Simulation summary

Mg2Zn3O5 in Cm
functional: r²SCAN0
V/N: 12 Å3/atom